| formula | symmetry | theory | result |
|---|---|---|---|
| Ca2Pd4ZnSb3 | P-4m2 | r²SCAN | optical reflectivity R at 450 nm 40 %; optical reflectivity R at 550 nm 52 %; optical reflectivity R at 633 nm 58 %; optical reflectivity R at 650 nm 59 % |
| orthorhombic ZrTiN | #59 | r²SCAN | ε_2 at 0.5 eV excluding the intraband (Drude) term 38; ε_2 at 0.75 eV excluding the intraband (Drude) term 28; ε_2 at 1 eV excluding the intraband (Drude) term 21; ε_2 at 1.25 eV excluding the intraband (Drude) term 21; ε_2 at 1.5 eV excluding the intraband (Drude) term 26; ε_2 at 2 eV excluding the intraband (Drude) term 22 |
| triclinic C13H10N4O | #2 | r2SCAN+rVV10 | E_form -0.02 eV atom⁻¹ |
| trigonal Cs3Ag2PbBr9 | #164 | r2SCAN+rVV10 | Ag 4d projected DOS at the Fermi level (states/eV per Ag atom) 0.64; Pb 6s projected DOS at the Fermi level (states/eV per Pb atom) 0.21; Pb 6p projected DOS at the Fermi level (states/eV per Pb atom) 0.099; Br 4p projected DOS at the Fermi level (states/eV per Br atom) 0.37 |
| trigonal Y2NiPt3Al2 | #156 | r²SCAN | EFG V_zz (Ni) -1.89 ×10²¹ V/m²; asymmetry parameter of the electric field gradient at Ni 0.00; Ni quadrupolar coupling constant C_Q (absolute value) 7.41 MHz; Ni NQR frequency ν_NQR (highest line) 3.70 MHz |
| triclinic CsRbCo2Br8 | #2 | r2SCAN+U+rVV10 | first-neighbor distance r(Co–Br) 2.31 Å; first-neighbor distance r(Rb–Br) 3.42 Å; first-neighbor distance r(Cs–Br) 3.64 Å |
| orthorhombic vanadium(III) oxyfluoride | #62 | r2SCAN+U shifted to the HSE06 gap | refractive index in the long-wavelength limit 2.01; high-frequency relative permittivity 4.03; refractive index n (λ = 589 nm) 2.06; long-wavelength birefringence 0.166; birefringence value (Δn) at λ = 589 nm 0.191; ν_d 24 |
| orthorhombic Ca2CdAsP | #36 | r2SCAN+rVV10 | EFG V_zz (Cd) 5.70 ×10²¹ V/m²; asymmetry parameter of the electric field gradient at Cd 0.78; EFG V_zz (As) 11.2 ×10²¹ V/m²; asymmetry parameter of the electric field gradient at As 0.88; As quadrupolar coupling constant C_Q (absolute value) 84.4 MHz; As NQR frequency ν_NQR (highest line) 47.3 MHz |
| triclinic Ca2ZrMoO6 | #2 | r2SCAN+U | VB1–VB2 splitting in the spin channel of the VBM 0.07 eV |
| rhombohedral KLiSr2Cl6 | #146 | r2SCAN+rVV10 | ⟨q_Bader⟩(K) 0.85 e; ⟨q_Bader⟩(Li) 0.92 e; ⟨q_Bader⟩(Sr) 1.63 e; ⟨q_Bader⟩(Cl) -0.84 e |
| monoclinic KSrCdBr5 | #15 | r2SCAN+rVV10 | calculated E_g (direct) 3.86 eV |
| triclinic Rb2SbO(OH)5 | #2 | HSE06 | calculated E_g (direct) 4.99 eV; calculated E_gap with SO coupling 4.98 eV; calculated direct band gap with SOC 4.99 eV |
| tetragonal LiLaPdGe2 | #119 | r²SCAN | asymmetry parameter of the electric field gradient at Pd 0.00; Pd quadrupolar coupling constant C_Q (absolute value) 9.28 MHz; Pd NQR frequency ν_NQR (highest line) 2.78 MHz; EFG V_zz (Ge) 5.83 ×10²¹ V/m²; asymmetry parameter of the electric field gradient at Ge 0.63; Ge quadrupolar coupling constant C_Q (absolute value) 27.6 MHz |
| hexagonal CaRh2Al9 | #191 | r²SCAN | CIELAB lightness L* 82; colour parameter a* -1; b* (CIELAB color) -3; CIELAB chroma 3 |
| Ti2Fe2CoPtAl2 | P-4m2 | r²SCAN | Co quadrupolar coupling constant C_Q (absolute value) 11.1 MHz; Co NQR frequency ν_NQR (highest line) 2.26 MHz; EFG V_zz (Al) 0.11 ×10²¹ V/m²; asymmetry parameter of the electric field gradient at Al 0.30; Al quadrupolar coupling constant C_Q (absolute value) 0.400 MHz; Al NQR frequency ν_NQR (highest line) 0.118 MHz |
| rhombohedral NiSc7I12 | #148 | r2SCAN+rVV10 shifted to the HSE06 gap | n_o(589 nm) 2.28; refractive index n in the crystallographic c direction at λ = 589 nm 1.59 |
| tetragonal Ca4Sb2Te | #122 | r2SCAN+rVV10 | EFG V_zz (Ca) -1.26 ×10²¹ V/m²; asymmetry parameter of the electric field gradient at Ca 0.31; Ca quadrupolar coupling constant C_Q (absolute value) 1.24 MHz; Ca NQR frequency ν_NQR (highest line) 0.264 MHz; EFG V_zz (Sb) 5.16 ×10²¹ V/m²; asymmetry parameter of the electric field gradient at Sb 0.72 |
| tetragonal SrAg6Ga2 | #123 | r²SCAN | ω_p 5.56 eV; v_F,rms 7.90 ×10⁵ m/s; figure of merit ρ_0λ 13.2 ×10⁻¹⁶ Ω m²; smallest principal plasma frequency 4.89 eV; ω_p,max 5.86 eV; figure of merit ρλ along the optimal transport axis 11.6 ×10⁻¹⁶ Ω m² |
| tetragonal MnAg2Au5 | #139 | r²SCAN | incompressibility 133 GPa |
| La3Mg2Sn4 | C2/m | r²SCAN | ⟨q_Bader⟩(La) 1.36 e; ⟨q_Bader⟩(Mg) 1.45 e; ⟨q_Bader⟩(Sn) -1.74 e |
| rhombohedral LaCuTeS | #166 | HSE06 | calculated bandgap 1.73 eV |
| tetragonal YIrAs | #109 | r²SCAN | wavelength of the reflectance dip 610 nm; reflectance R(λ_dip) 45 % |
| monoclinic BaCa2MnCl8 | #10 | r2SCAN+U+rVV10 shifted to the HSE06 gap | direct-transition absorption onset at α = 1 × 10⁴ cm⁻¹ 6.21 eV; calculated blueshift of the absorption onset from the bandgap 0.68 eV; direct-transition absorption onset at α = 10 × 10⁴ cm⁻¹ 6.63 eV; α at 589 nm (direct transitions only) 0.00 per μm; maximum theoretical PV efficiency for a 0.5-micrometer-thick absorber (direct absorption only) 0.0 % |
| Sc4CCl6 | Pbam | r²SCAN | bare intraband plasma frequency ħω_p 1.88 eV; minimum unscreened plasma energy over polarizations 0.77 eV; lowest plasmon frequency 1.40 eV; energy width of the transparent range above the plasmon 0.58 eV; opaque-surface solar absorptance α_sol 76 %; luminous transmittance of a 10 nm thick film 61 % |
| tetragonal Ni2Cu7Zn3 | #139 | r²SCAN | average Bader volume per Ni atom 11.9 Å^3; average Bader volume per Cu atom 11.7 Å^3; average Bader volume per Zn atom 11.4 Å^3 |
| monoclinic NiMnCl4 | #10 | r2SCAN+U+rVV10 | average Bader volume per Ni atom 10.2 Å^3; average Bader volume per Mn atom 11.0 Å^3; average Bader volume per Cl atom 26.7 Å^3 |
| monoclinic Ba5Co5O14 | #5 | r2SCAN+U | effective electron mass in the a direction 4.7 m₀; electron effective mass m_e* along the b direction 8.7 m₀ |
| monoclinic RbWO(P2O7) | #14 | r2SCAN+U | effective density of states in the valence band at 300 K 4.5e+20 cm⁻³; VB1–VB2 splitting in the spin channel of the VBM 0.00 eV; energy separation between the spin-up and spin-down valence-band maxima 1.91 eV |
| triclinic C10H18O4Sn2 | #2 | r2SCAN+rVV10 | hole density-of-states effective mass 4.5 m₀; effective density of states in the valence band at 300 K 2.4e+20 cm⁻³; energy offset between the first and second valence bands 0.18 eV |
| tetragonal CeBiOS2 | #129 | r2SCAN+rVV10 | ⟨q_Bader⟩(Ce) 2.13 e; ⟨q_Bader⟩(Bi) 1.26 e; ⟨q_Bader⟩(O) -1.29 e; ⟨q_Bader⟩(S) -1.05 e |
| Sr8Bi5Se | I-4 | r2SCAN+rVV10 | average Bader volume per Sr atom 21.9 Å^3; average Bader volume per Bi atom 56.1 Å^3; average Bader volume per Se atom 44.9 Å^3 |
| Pt2IrSe6 | C2/m | r2SCAN+rVV10 | atomic volume 21.8 Å3/atom |